We ran HSE06 on RbSnTeCl (Pmn21) and found that its heat of formation is -1.13 eV/atom.

When rhombohedral KTe$_{2}$Y (No. 166) (start: r²SCAN) is calculated with GW (G0W0@r²SCAN), the theoretical electronic band gap is 2.64 eV.

When monoclinic S$_{2}$Ta$_{3}$ (No. 13) is calculated with r²SCAN, the heat of formation is -0.84 eV/atom.

When the Pd$_{3}$Au/Rh/Ru(0001) surface is calculated with PBE, the d-band centre position E$_{d}$ is -2.10 eV, the minimum energy change for swapping with a second-layer atom is 0.86 eV and the ORR overpotential η$_{ORR}$ is 0.660 V.

We ran r²SCAN on orthorhombic Gd$_{2}$PdRu (No. 38) and found that its site magnetic moment (max.) is 7.10 μB, its net magnetization is 0.00 T, its absolute value of the spin polarization at E$_{F}$ is 0.0 % and its magnetic energy difference ΔE = E$_{other}$ − E$_{FM}$ (lowest-energy other order) is -5 meV per magnetic atom.

Experiment gives Dy2S3 (Pnma) a band gap of 1.77 eV (orthorhombic). We ran r²SCAN on α-Dy$_{2}$S$_{3}$ (remark: 4f levels left out) and found that its theoretical electronic band gap is 1.03 eV.

When trigonal B$_{3}$Cu$_{2}$I$_{2}$N$_{3}$ (No. 150) is calculated with r²SCAN+rVV10, the theoretical minimum vertical gap between the valence and conduction bands is 2.33 eV.

When Li2Mg3F8 (C2/m) is calculated with r²SCAN, the volume per atom is 10.3 Å³/atom.